DFT results

At the DFT-r2SCAN level, GaSb (space group #216) (under uniaxial tension along [111], all other stress components relaxed) shows a distance between the Ga-Sb neighbours that the load stretches most (at 12.5% tensile strain) of 2.931 Å.